Computed values

Crystal; Space group; System; Theory; Remark; Result
Pd5Sn(010) surface; Cmmm; thickness t = 11.4 Å; PBEsol; -; electronic density of states near the Fermi level (within about 0.2 eV) 0.918 states/eV per atom
Ga2Al3As3Sb2(100) surface; Imm2; thickness t = 4.1 Å; HSE06; -; valence band maximum below the vacuum level 5.33 eV
FePd6Zn5; C2/m; -; HSE06; -; "electronic density of states near the Fermi level (within about 0.4 eV) 0.196 states/eV per atom; spin polarization P close to the Fermi level -4.25 %; largest local magnetic moment (spin contribution) 3.560 μB"
ZnIn2Se4; -; sheet; LDA; doubtful; work function Φ 6.51 eV